First-principles data

InMnF$_3$(100) surface (Ama2), 8.1 Å thick | HSE06 (remark: not the ground state) | average distance from each atom to its closest neighbor 2.047 Å | distance between the top and bottom atomic planes of the slab 6.546 Å | separation of the closest pair of atoms 1.943 Å
CuAl2-type Ta2Ni (I4/mcm), In substituting for Ni, 1 in 8 | HSE06 | density of states within about 0.4 eV of the Fermi energy 0.651 states/eV per atom
CeCr$_2$CSi$_2$ (P4/mmm), neutral V$_{Ce}$, 24 atoms/cell | AM05 | density of states within about 0.4 eV of the Fermi energy 0.996 states/eV per atom
CoO2 (R-3m), sheet, 2 layers | HSE06+D3(BJ) | largest on-site spin moment 1.083 μB